{"formula": "Ru5NbZr2B2", "sg": "P4/mbm", "xc": "DFT-r2SCAN", "permittivity at 633 nm (ε1)": 21, "permittivity at 633 nm (ε2)": 30}